Crystal  System  Theory  Remark  e²qQ/h of ²⁷Al [MHz]  N↑ − N↓ in the atom's Voronoi cell [electrons]
2H-AlN  defect pair of the H interstitial and interstitial N, charge -1, spin 1/2, about Cs symmetry, nucleus: Al with 5 N at 1.92 to 1.99 Å, 1.94 Å from the atom with the most spin, mean of 2 alike  PBEsol on HSE06 geometries  this charge is never the stable one  4.04  0.006